Q: What does DFT (PBEsol) give for Mn on W's site at the 1/2⟨111⟩ edge dislocation in W [Im-3m] (Burgers vector 1/2⟨111⟩, line along ⟨112⟩, glide plane (110), one defect per 7.7 Å of line) (remark: the same calculation in r2SCAN missed its lab check)?
A: The segregation energy to the dislocation, sign chosen so that positive means attraction is 1.37 eV.

Q: What does RPBE//rev-vdW-DF2 give for the CH3N(C)CH2 adsorbate on Ru(0001) (remark: the same calculation in rev-vdW-DF2 missed its lab check)?
A: The formation energy relative to CH4(g), NH3(g) and H2(g) is 4.07 eV.

Task: estimate the harmonic transition-state theory on optB88-vdW//rev-vdW-DF2 result for the reaction H2O* + Cl* → HCl* + OH* on Mo(111) (remark: the same calculation in rev-vdW-DF2 missed its lab check on barriers; freeing the products takes more than this barrier; a lower minimum lies just before the saddle; only an estimate, as no saddle converged; a reactant or product has no intact minimum).
Answer: log₁₀(k_1/s⁻¹), forward step, per site with θ = 1 for each adsorbed reactant, T = 200 °C -0.3, log₁₀(k_1/s⁻¹), forward step, per site with θ = 1 for each adsorbed reactant, T = 300 °C 2.2 and log₁₀(k_1/s⁻¹), forward step, per site with θ = 1 for each adsorbed reactant, T = 400 °C 3.9

Q: What does B3LYP-D4/C-PCM give for the first transition state in the aqueous cleavage of the Si-N bond of Si(NH2)3-N(SiH3)2 (a cluster model of silicon nitride) by water (3 further explicit waters, in pure water, associative path; at this point: Si-O forms)?
A: The silicon–nitrogen separation along the bond to the leaving group is 1.754 Å, the imaginary frequency (absolute value) is 115 cm^-1, the r(Si–O, forming) is 2.650 Å and the angle between the forming bond and the leaving-group bond is 174 °.

Q: What does r2SCAN+rVV10 give for the etch step CH3Cl(g) → CH3 (on 1 O) + Cl (on 2 Zn) (CH3Cl breaking its C-Cl bond) on bare (10-10) surface of wurtzite ZnO (1.34 nm² cell) (remark: not checked against measurements)?
A: The energy change on adsorption of the intact reactant (negative if bound) is -0.77 eV and the E(product) − E(separated reactants) is -1.63 eV.

Task: estimate the HSE06 ΔSCF on r2SCAN geometries result for a Ga atom (neighbours O at 1.86, 1.87, 1.90, 2.00 and 2.12 Å; nearest metal In at 3.05 Å) in a-In–Ga–Zn–O with cation ratio In:Ga:Zn = 10:1:1 (defect-free, quenched sample 1) (remark: not checked against measurements; a learned potential made the glass).
Answer: Ga 2p XPS binding energy shift vs. the mean over Ga atoms in the defect-free film -0.03 eV

Q: What does DFT (r2SCAN) give for an O atom (neighbours Ga at 1.94 Å (which has 5 O), Ga at 1.97 Å (3 O), Zn at 1.99 Å (4 O), Zn at 2.15 Å (5 O); 2.97 Å from the defect) at an O vacancy (charge +1; the missing O was bonded to 1 In and 2 Ga; nearest metals Ga at 1.7 Å, In at 2.0 Å, Ga at 2.4 Å, Zn at 2.7 Å and Ga at 3.6 Å) in a-In–Ga–Zn–O with cation ratio In:Ga:Zn = 1:2:1 (remark: a learned potential made the glass; this form is never the stable one in HSE06)?
A: The s-projected atomic spin population (PAW sphere) is 0.004 electrons and the l = 1 projected spin population in the atom's PAW augmentation sphere is 0.049 electrons.

Task: estimate the r2SCAN+rVV10 result for MoO2Cl2 on the bare MgO(100) surface (coverage 0.71 per nm², intact) (remark: a bond of the surface opens).
Answer: length of the shortest adsorbate-to-surface Cl-Mg bond 2.56 Å, length of the shortest adsorbate-to-surface O-Mg bond 2.13 Å, length of the shortest adsorbate-to-surface Mo-O bond 1.97 Å, largest Mo-Cl bond length change upon adsorption 0.202 Å and largest Mo-O bond length change upon adsorption 0.048 Å

Task: estimate the rev-vdW-DF2 result for the sublimation 1/2 Zn2(C7H16NO)2(Et)2(s) → ZnC9H21NO(g) (C7H16NO has SMILES CN(C)CCC(C)(C)[O-]) (molecular crystal, space group P21/c, 2 formula units per primitive cell) (remark: this method missed its lab check on differences between like compounds; probably too high, as the crystal has no thermal expansion or disorder).
Answer: ΔS_sub(298 K, 1 bar) 236 J/(mol K)

Q: What does optB88-vdW//r2SCAN+rVV10 give for the reaction Ru(dmbd)(CO)3 → Ru(dmbd)(CO)2* + CO* (Ru(dmbd)(CO)3 = tricarbonyl(2,3-dimethylbutadiene)ruthenium) at a full inhibitor layer of acetylacetone (enol) (bound by Hacac → C5H7O2* + ½ H2; 2.7 per nm²) on bare copper(111) (1.48 nm² cell) (remark: not checked against measurements; the inhibitors move aside, over an unknown barrier)?
A: The ΔE‡ relative to the separated reactants is 0.70 eV, the E_a from the adsorbed state is 1.37 eV and the ΔE_rxn (separated reactants → adsorbed products) is 0.62 eV.

Q: What does hybrid DFT (HSE06) give for a nearest-neighbor As_{Si}–F_{i} pair in diamond cubic silicon [Fd-3m, no. 227] (charge +1, spin 1/2, about Cs symmetry, nucleus: Si with 4 Si at 2.34 to 2.35 Å, 5.59 Å from the atom with the most spin) (remark: this charge is never the stable one; probably depends on the cell's size)?
A: The atomic spin population (Voronoi partitioning) is 0.013 electrons, the s-projected spin magnetization within the atom's PAW sphere is 0.002 electrons and the local p-channel spin population (PAW-sphere projection) is 0.003 electrons.

Q: What does PBEsol ΔSCF on r2SCAN+rVV10 geometries give for an O atom (bonded to Mo) of intact adsorbed MoOCl4 on OH-terminated α-quartz SiO2(0001) with 9.7 OH nm⁻² as geminal silanols (coverage 0.70 per nm²) (remark: its lab check passed, but had no case like this; less sure, as electrons probably drifted into a level that the hole pulls down)?
A: The O 1s binding energy (referenced to the vacuum level of the adsorbate-free surface, calibrated to one measured line) is 538.05 eV and the O 1s relative binding energy (substrate line set to zero) is 0.07 eV.

Task: estimate the DFT (PBEsol) result for the Σ31 (651)[-111] symmetric tilt grain boundary in CsCl-type RuAl (remark: not checked against measurements).
Answer: separation work 3.84 J/m^2

Q: What does r2SCAN-D4//ωB97X-D3(BJ) give for dissociative electron attachment to gas-phase PCl4 yielding Cl⁻ and PCl3 (remark: not checked against measurements)?
A: The E_th (thermochemical, 0 K) is -2.34 eV.

Q: What does ωB97M(2)//PBE0-D3(BJ) give for the gas-phase reaction BiH2(NEtMe) → BiH2(NHMe) + C2H4 (remark: not checked against measurements)?
A: The reaction enthalpy change, ΔH_rxn (298 K) is 82.8 kJ/mol.

Task: estimate the HSE06 on r2SCAN geometries result for an O atom (bonded to 4 In; to 3 In without the defect; 2.95 Å from the defect) at interstitial H (charge -1; as a hydroxyl; nearest metals In at 2.4 Å, In at 2.6 Å, In at 2.6 Å, Ga at 2.7 Å and In at 3.0 Å) in a-In–Ga–Zn–O with cation ratio In:Ga:Zn = 5:1:3 (remark: such values missed their lab check; a learned potential made the glass; the structure isn't a minimum in HSE06; it may ionize in a larger cell; metals trap two of the electrons, and in HSE06 such forms are almost never as stable as charge +1).
Answer: ¹⁷O C_Q 3.27 MHz

Task: estimate the scalar-relativistic ωB97M-V result for an isolated system of one neutral cobalt atom and one neutral thallium atom (lowest electronic state found, head-on collision, by centre-of-mass energy) (remark: not checked against measurements; lacks spin-orbit coupling, which matters here).
Answer: classical turning point at 1 eV 2.028 Å, classical turning point at 3 eV 1.895 Å, classical turning point at 10 eV 1.671 Å, classical turning point at 30 eV 1.425 Å and classical turning point at 100 eV 1.142 Å

Task: estimate the ωB97M-V//ωB97X-D3(BJ) result for the gas-phase dissociative electron attachment e⁻ + CHFI2 → CHFI⁻ + I (remark: not checked against measurements).
Answer: E_th (thermochemical, 0 K) 0.45 eV

Q: What does transition-state theory on r2SCAN+rVV10 give for the reaction O-H* + Ti(NMe2)4 → O-Ti(NMe2)3* + HNMe2 (Ti(NMe2)4 = tetrakis(dimethylamido)titanium) at a full inhibitor layer of bis(dimethylamino)dimethylsilane (bound by SiMe2(NMe2)2 + H* → SiC4H12N* + C2H7N; 2.0 per nm²) on amorphous TiO2 film surface with an areal OH density of 4.1/nm² (1.46 nm² cell, gas at 10 Pa) (remark: not checked against measurements; one patch of a glass that a learned potential made; with estimated vibrations)?
A: The Arrhenius activation energy of the reaction from the adsorbed state at 250 °C is 0.48 eV, the log10(A / s⁻¹) for the reaction from the adsorbed state at 250 °C is 8.9, the log10 k_fwd (k_fwd in s⁻¹, adsorbed reactant) at 250 °C is 4.3, the log10 of the back-reaction rate constant in s⁻¹ at 250 °C is 9.8 and the log10 of the reactive uptake coefficient at 250 °C is -7.2.

Task: estimate the HSE06-D3(BJ)//r2SCAN+rVV10 result for the reaction N-H* + butanal → N-(butanal·H)* on amorphous Si3N4 with 4.3 NH2 and 4.3 NH per nm² (1.16 nm² cell) (remark: not checked against measurements; includes a surface proton's move; its edge-sharing tetrahedra may be unusually reactive; one patch of a glass that a learned potential made; the slab has a lower form).
Answer: annealed-surface reaction energy, separated reactants to adsorbed products -0.32 eV

Task: estimate the hybrid DFT (HSE06) result for N_{O} in sinoite (disilicon dinitride oxide) (charge 0, spin 1/2, about Cs symmetry, nucleus: Si with 1 O at 1.62 Å and 3 N at 1.72 Å, 4.17 Å from the atom with the most spin, mean of 2 alike).
Answer: atomic spin population (Voronoi partitioning) 0.003 electrons, s-projected spin magnetization within the atom's PAW sphere 0.001 electrons, local p-channel spin population (PAW-sphere projection) 0.001 electrons and integrated d spin density inside the atomic PAW sphere 0.001 electrons

Q: What does transition-state theory on rev-vdW-DF2//r2SCAN+rVV10 (no better than guessing on published processes) give for the initial uptake of RuO4 after the inhibitor butanal (100 Pa; a full layer wherever it stays) on bare Ru(0001) vs. methylated amorphous SiO2 standing in for SiOCH, σ(Si-CH3) = 2.8 nm⁻², σ(OH) = 1.4 nm⁻² (precursor at 10 Pa) (remark: this method missed its lab check on sticking probabilities; first steps on ideal surfaces, not a film's selectivity; one patch of a glass that a learned potential made; the slab may have a lower form; this approach missed its lab check on selectivity; uptake on SiOCH may be too low)?
A: The log10 of the uptake selectivity for Ru(0001) over SiOCH (ratio of rates) at 150 °C is 12.9, the log10 of the uptake selectivity for Ru(0001) over SiOCH (ratio of rates) at 250 °C is 10.4 and the log10 of the uptake selectivity for Ru(0001) over SiOCH (ratio of rates) at 350 °C is 8.5.

Task: estimate the LAK on r2SCAN geometries result for an In atom (bonded to 5 O at 2.07 to 2.29 Å) in In-Zn-O in the amorphous phase (In:Zn at. ratio 1:1) (defect-free, quenched sample 1) (remark: such values missed their lab check, which had only other elements; a learned potential made the glass).
Answer: ¹¹⁵In C_Q -228 MHz

Q: What does DFT (r2SCAN) give for a normal As–As bond in the vicinity of the In0.5Ga0.5As(001)/Al2O3 interface (In0.5Ga0.5As with As termination) (1.2 Å into the In0.5Ga0.5As from interface 2, the lower As-terminated (001) face of In0.5Ga0.5As against Al2O3, at a site bonded to 1 Al + 1 As + 1 Ga + 1 In, Fermi level at the VBM of In0.5Ga0.5As) (remark: one site in one model; includes a wider rearrangement of the stack; not checked against measurements)?
A: The formation energy relative to the as-built neutral site at charge +1 is 0.40 eV.

Task: estimate the transition-state theory on r2SCAN+rVV10 result for the reaction CH3* + H* → CH4(g) (recombinative desorption) at two bonded surface atoms (Sc-CH3 and N-H) on otherwise bare GaN(10-10) (1.32 nm² cell) (remark: this method missed its lab check on barriers).
Answer: log10[k(700 °C)/s⁻¹] 7.6, log10[k(900 °C)/s⁻¹] 8.4 and log10[k(1100 °C)/s⁻¹] 9.0

Q: What does r2SCAN+rVV10 give for SrTiO3 (perovskite, 4 f.u.) with W-for-Ti substitution (×1) and Sr vacancy (×1) (lowest arrangement found, stress-free, space group P1, pseudocubic axes a ≤ b ≤ c) (remark: not checked against measurements)?
A: The lattice parameter a is 3.854 Å, the lattice constant b is 3.873 Å, the unit cell parameter c is 3.934 Å, the V_cell/Z is 58.73 Å^3, the mean angle subtended at a shared anion by adjacent octahedral cations is 169.6 ° and the maximum deviation of the cell angles from 90° is 0.2 °.

Q: What does PBE0-D3(BJ)//ωB97X-D3(BJ) give for IF⁺ formation from gas-phase IF2 (e⁻ + IF2 → IF⁺ + F + 2e⁻) (remark: not checked against measurements)?
A: The E_th (thermochemical, 0 K) is 12.53 eV.

Q: What does r2SCAN+rVV10 give for an unsupported 8-cation-layer HfO2 (011) slab cleaved from the monoclinic P21/c phase (with 1 HCl taken up on each face per 37 Å² cell) (remark: not checked against measurements)?
A: The effective coordination number (ECoN) of cation layer 1, counted from the surface (average of the two surfaces) is 5.9, the effective coordination number (ECoN) of cation layer 2, counted from the surface (average of the two surfaces) is 6.7, the effective coordination number (ECoN) of cation layer 3, counted from the surface (average of the two surfaces) is 6.8 and the effective coordination number (ECoN) of cation layer 4, counted from the surface (average of the two surfaces) is 6.7.

Task: estimate the rev-vdW-DF2 result for a single S-for-Co substitution 3.0 Å under the mixed Co–Si termination of CoSi(100) (S relaxes off the site) (remark: this method missed its lab check on pure metals).
Answer: E_seg (vs. equivalent site 4.3 Å deep, negative when this site is preferred) -0.84 eV

Q: What does PBE0-D3(BJ) on r2SCAN+rVV10 geometries give for one CH4 molecule in amorphous SiO2 with one OH group to six Si (modelled as Si36O75H6) (remark: not checked against measurements; the glass is a bond-switching model; in some cells counted from a lower form of the glass, or a lower path may be missing)?
A: The overall permeation barrier along the optimal minimum-energy path (MEP) through the glass, referenced to the isolated gas species (5-cell median) is 0.90 eV and the activation energy for diffusion, from the most stable site to the top of the easiest path through the glass (median of 5 cells) is 1.16 eV.

Task: estimate the CCSD(T)//ωB97X-D3(BJ) result for the gas-phase dissociative electron attachment e⁻ + MeCN → CN + CH3⁻ (parent molecule: acetonitrile) (remark: not checked against measurements).
Answer: E_th (thermochemical, 0 K) 5.15 eV

Task: estimate the LAK on r2SCAN geometries result for an O atom (neighbours Ga at 2.11 Å (which has 5 O), Ga at 2.13 Å (5 O), Ga at 2.24 Å (6 O); H at 0.979 Å; 0.98 Å from the defect) at interstitial H (charge 0; as a hydroxyl; nearest metals Ga at 2.2 Å, Ga at 2.6 Å, Ga at 2.7 Å, Ga at 2.7 Å and Ga at 2.7 Å) in Ga2O3 in the amorphous phase (remark: a learned potential made the glass; this form is never the stable one in HSE06).
Answer: s-projected atomic spin population (PAW sphere) 0.004 electrons and l = 1 projected spin population in the atom's PAW augmentation sphere 0.056 electrons